At the r²SCAN level, LiLuPt3Be13 (P3m1) (temperature: 300) shows a c-axis lattice thermal conductivity at 300 K from the Boltzmann transport equation with r2SCAN of 4.13 W/(m K). At the r²SCAN level, AgScTe₂ (P6₃mc) (temperature: 300) shows a c-axis lattice thermal conductivity at 300 K from the Boltzmann transport equation with r2SCAN of 0.92 W/(m K). According to r²SCAN+rVV10, InGa₇Se₁₁ (P1) (temperature: 300) has a c-axis lattice thermal conductivity at 300 K from the Boltzmann transport equation with r2SCAN of 1.25 W/(m K). At the r²SCAN+rVV10 level, CuAsTeSe (Pnma) (temperature: 300) shows a c-axis lattice thermal conductivity at 300 K from the Boltzmann transport equation with r2SCAN of 0.84 W/(m K). At the r²SCAN level, CuAl₃Sb₂Te₂ (P4̄m2) (temperature: 300) shows a c-axis lattice thermal conductivity at 300 K from the Boltzmann transport equation with r2SCAN of 10.54 W/(m K). At the r²SCAN level, AuInSiTe₄ (I4̄) (temperature: 300) shows a c-axis lattice thermal conductivity at 300 K from the Boltzmann transport equation with r2SCAN of 0.72 W/(m K). At the r²SCAN level, Y3AgCuAuTe6 (P3) (temperature: 300) shows a c-axis lattice thermal conductivity at 300 K from the Boltzmann transport equation with r2SCAN of 0.44 W/(m K). According to r²SCAN, TiPdPb (Fmm2) (temperature: 300) has a c-axis lattice thermal conductivity at 300 K from the Boltzmann transport equation with r2SCAN of 1.77 W/(m K). According to r²SCAN, HoYO₂(O₂) (Cm) (temperature: 300) has a c-axis lattice thermal conductivity at 300 K from the Boltzmann transport equation with r2SCAN of 12.80 W/(m K). According to r²SCAN, Cu3Hg2Ga3Si4Te16 (P-4) (temperature: 300) has a c-axis lattice thermal conductivity at 300 K from the Boltzmann transport equation with r2SCAN of 1.89 W/(m K). According to r²SCAN+rVV10, LiY₃MgAs₄ (R3m) (temperature: 300) has a c-axis lattice thermal conductivity at 300 K from the Boltzmann transport equation with r2SCAN of 8.87 W/(m K). According to r²SCAN+rVV10, BaSrSi (F-43m) (temperature: 300) has a c-axis lattice thermal conductivity at 300 K from the Boltzmann transport equation with r2SCAN of 4.01 W/(m K). According to r²SCAN+rVV10, ordered ZnSe₀.₅S₀.₅ (R3m) (temperature: 300) has a c-axis lattice thermal conductivity at 300 K from the Boltzmann transport equation with r2SCAN of 17.53 W/(m K) and a relative increase in κ_ph at T = 300 K with all elements monoisotopic (r²SCAN including dispersion forces) of 4.8 %. According to r²SCAN, ZnAl₂Si₄P₂S (R3m) (temperature: 300, grain: 20) has a c-axis lattice thermal conductivity at 300 K from the Boltzmann transport equation with r2SCAN of 9.77 W/(m K). At the r²SCAN+rVV10 level, Cs8HgTl4In6 (R3c) (temperature: 300) shows a c-axis lattice thermal conductivity at 300 K from the Boltzmann transport equation with r2SCAN of 0.22 W/(m K). At the r²SCAN level, Zn₂SnAs₂Se (I4̄m2) (temperature: 300) shows a c-axis lattice thermal conductivity at 300 K from the Boltzmann transport equation with r2SCAN of 9.93 W/(m K).